DFT results

DFT (r2SCAN) run on Ti3O2F (space group P4/mmm) finished: volume = 11.7 Å³/atom
r2SCAN+rVV10 run on HfTaTe (space group P4/nmm) finished: highest plasma frequency of any direction = 3.64 eV, mean plasma frequency within the layers = 3.64 eV
hybrid DFT (HSE06) run on RbTl2Cr3O12 (space group C2/m) finished: computed band gap = 2.83 eV
derived from a calculation of effective masses (r2SCAN on HSE06+D3's structure, without spin-orbit coupling) run on MoSe2 (space group #194) finished: mean electron mass within the layers in r2SCAN = 0.54 mₑ
r2SCAN+D4 run on ordered Hf0.5Ti0.5S2 (space group #164) finished: volume = 21.2 Å³/atom
hybrid DFT (HSE06) run on CaSb2Se2S2 (space group R-3m) finished: computed least direct gap = 1.01 eV
r2SCAN+rVV10 run on Zr2GeAsTe2 (space group P-4m2) finished: density = 6.84 g/cm³, energy above competing phases = 16 meV/atom, cohesive energy = 4.99 eV/atom, states at Fermi level = 0.25 per eV per atom
DFT (r2SCAN) run on SrBC3N3 (space group #167) finished: electronic permittivity = 4.12, lowest optical vibration at Γ = 54 cm⁻¹, highest vibration at Γ, with the longitudinal shift = 2166 cm⁻¹